Calculated properties

Compound & Space group & System & Theory & Mean outward NN displacement Δr around the defect [angstrom] & Largest host-atom relaxation distance [angstrom] \\
\hline
Al2BGaN4 & Pm & neutral Ga-site vacancy, calculated in a cell of 32 atoms & r2SCAN+rVV10 & 0.101 & 0.142 \\